With vdW-DF-cx, we obtain for rhombohedral Ag1 O3 Ru1 [R$\bar{3}$, no. 148] a site magnetic moment (max.) of 0.82 μB, a magnetisation μ$_{0M}$ of 0.00 T, an absolute value of the spin polarization at E$_{F}$ of 0.0 % and an energy gain of the FM state over the most stable alternative spin configuration of -22 meV per magnetic atom.
With DFT (r2SCAN), we obtain for triclinic Cl11 Cu2 Li5 Na2 [P$\bar{1}$, no. 2] a site magnetic moment (max.) of 0.58 μB, a magnetisation μ$_{0M}$ of 0.00 T and an energy gain of the FM state over the most stable alternative spin configuration of -6 meV per magnetic atom.
Calculations on monoclinic Cr1 Fe1 H2 O4 [P2$_{1}$, no. 4] with r2SCAN+U yield a site magnetic moment (max.) of 3.92 μB, a magnetisation μ$_{0M}$ of 0.00 T and an energy gain of the FM state over the most stable alternative spin configuration of -99 meV per magnetic atom.
Calculations on Eu(OCN)2 [Fdd2] with DFT (r2SCAN) yield a site magnetic moment (max.) of 6.80 μB, a magnetisation μ$_{0M}$ of 0.82 T and an energy gain of the FM state over the most stable alternative spin configuration of 1 meV per magnetic atom.
With hybrid DFT (HSE06), we obtain for FeScF6 [Fm-3m] a site magnetic moment (max.) of 4.15 μB and a magnetisation μ$_{0M}$ of 0.00 T.
With DFT (PBE), we obtain for cubic Al1 Ti1 V2 [Fm$\bar{3}$m, no. 225] a site magnetic moment (max.) of 1.65 μB, a magnetisation μ$_{0M}$ of 0.00 T, an absolute value of the spin polarization at E$_{F}$ of 0.0 % and an energy gain of the FM state over the most stable alternative spin configuration of -135 meV per magnetic atom.
With r2SCAN+U, we obtain for tetragonal F7 Fe2 Rb1 [P4/mbm, no. 127] a site magnetic moment (max.) of 4.04 μB, a magnetisation μ$_{0M}$ of 0.00 T and an energy gain of the FM state over the most stable alternative spin configuration of -120 meV per magnetic atom.
Calculations on rhombohedral Mn2 O10 Sr7 [R$\bar{3}$m, no. 166] with DFT (r2SCAN) yield a site magnetic moment (max.) of 3.03 μB and a magnetisation μ$_{0M}$ of 0.00 T.
Calculations on orthorhombic Fe1 P1 Sc1 [Pnma, no. 62] with DFT (r2SCAN) yield a site magnetic moment (max.) of 2.44 μB, a magnetisation μ$_{0M}$ of 0.54 T, an absolute value of the spin polarization at E$_{F}$ of 69 % and an energy gain of the FM state over the most stable alternative spin configuration of 48 meV per magnetic atom.
With DFT (r2SCAN), we obtain for CsCu3NiF12 [R-3m] (remark: the magnetic order is undecided) a site magnetic moment (max.) of 1.67 μB, a magnetisation μ$_{0M}$ of 0.01 T and an absolute value of the spin polarization at E$_{F}$ of 23 %.
Calculations on Gd2CO [R-3m] with DFT (r2SCAN) yield a site magnetic moment (max.) of 6.93 μB, a magnetisation μ$_{0M}$ of 2.55 T, an absolute value of the spin polarization at E$_{F}$ of 100 % and an energy gain of the FM state over the most stable alternative spin configuration of 4 meV per magnetic atom.
With DFT (r2SCAN), we obtain for TlCu2F5 [C2/c] a site magnetic moment (max.) of 0.74 μB, a magnetisation μ$_{0M}$ of 0.00 T and an energy gain of the FM state over the most stable alternative spin configuration of -46 meV per magnetic atom.
With DFT (r2SCAN), we obtain for hexagonal Na1 Ni3 Sr2 [P6$_{3}$/mmc, no. 194] a site magnetic moment (max.) of 0.46 μB, a magnetisation μ$_{0M}$ of 0.00 T, an absolute value of the spin polarization at E$_{F}$ of 0.0 % and an energy gain of the FM state over the most stable alternative spin configuration of 0.0 meV per magnetic atom.
Calculations on rhombohedral Mn2 Ni1 O6 Zn1 [R3, no. 146] with DFT (PBE) yield a site magnetic moment (max.) of 2.37 μB, a magnetisation μ$_{0M}$ of 0.48 T and an energy gain of the FM state over the most stable alternative spin configuration of -114 meV per magnetic atom.
With DFT (r2SCAN), we obtain for monoclinic Mn5 Rb2 S6 [Cm, no. 8] a site magnetic moment (max.) of 3.99 μB, a magnetisation μ$_{0M}$ of 0.00 T and an energy gain of the FM state over the most stable alternative spin configuration of -348 meV per magnetic atom.
Calculations on La2NiVO6 [P21/c] with DFT (r2SCAN) yield a site magnetic moment (max.) of 1.62 μB, a magnetisation μ$_{0M}$ of 0.29 T and an energy gain of the FM state over the most stable alternative spin configuration of 0.0 meV per magnetic atom.